Computed values

Task: estimate the GGA-PBEsol result for cubic Li5SbO (F-43m, #216).
Answer: electron effective mass m* 0.13 m₀

Task: estimate the r²SCAN result for trigonal TiSi3C4 (P3m1, #156).
Answer: electron effective mass m* 0.92 m₀

Task: estimate the SCAN result for monoclinic Li2TaNbO6 (C2, #5).
Answer: electron effective mass m* 1.78 m₀

Q: What does optB86b-vdW give for trigonal In3AlGa2P6 (P31m, #157) (ε_biax = +2% in the (0001) plane, all other strains zero)?
A: The electron effective mass m* is 0.12 m₀.

Q: What does revPBE give for trigonal caesium hexafluorohafnate (P-3m1, #164)?
A: The electron effective mass m* is 1.41 m₀.

Task: estimate the MS2 result for cubic Ba2ZrHfO6 (Fm-3m, #225).
Answer: electron effective mass m* 0.49 m₀

Task: estimate the LDA result for CsNaCl2 (Cmcm).
Answer: electron effective mass m* 0.39 m₀

Task: estimate the LDA result for cubic magnesium monosulfide (F-43m, #216).
Answer: electron effective mass m* 0.25 m₀

Q: What does mBJ give for BaPbSn2O6 (P4/mmm)?
A: The electron effective mass m* is 0.30 m₀.

Q: What does r²SCAN give for rhombohedral LiCuCl2 (R-3m, #166) (under 12 GPa)?
A: The electron effective mass m* is 0.77 m₀.

Task: estimate the LAK result for rhombohedral Cs6OI4 (R-3c, #167).
Answer: electron effective mass m* 0.37 m₀

Task: estimate the r2SCAN+D3(BJ)-ATM result for tetragonal Sc2TaNbO8 (I-4, #82) (biaxially strained by -1% in the (001) plane).
Answer: electron effective mass m* 2.49 m₀

Q: What does GGA-PBE give for 21R-carborundum?
A: The electron effective mass m* is 0.51 m₀.
Measurements on SiC (α, wurtzite, P63mc) find an electron mass of 0.6 m_e.

Task: estimate the GGA-PBEsol result for orthorhombic GeSi3O8 (Immm, #71) (biaxially strained by +1.5% in the (010) plane).
Answer: electron effective mass m* 0.39 m₀

Q: What does GLLB-SC give for orthorhombic BaPbZr2O6 (Amm2, #38) (biaxially strained by -1% in the (100) plane)?
A: The electron effective mass m* is 0.83 m₀.

Q: What does rSCAN give for rhombohedral rubidium germanium triiodide (remark: doubtful: the k-mesh, or the interpolation on it, may be too coarse)?
A: The electron effective mass m* is 0.09 m₀.